Calculated properties

r²SCAN gives K$_2$SnS$_6$O$_{21}$ in No. 147 a field gradient Vzz (Sn) of 5.29 ×10²¹ V/m² and a field gradient's asymmetry (Sn) of 0.00.
r2SCAN+rVV10 predicts that CsZnSbTe3 in Cmcm has a field gradient Vzz (Cs) of 4.84 ×10²¹ V/m², a field gradient's asymmetry (Cs) of 0.16, a quadrupole coupling size (Cs) of 0.402 MHz, a highest NQR line (Cs) of 0.086 MHz, a field gradient Vzz (Zn) of -2.40 ×10²¹ V/m² and a field gradient's asymmetry (Zn) of 0.30.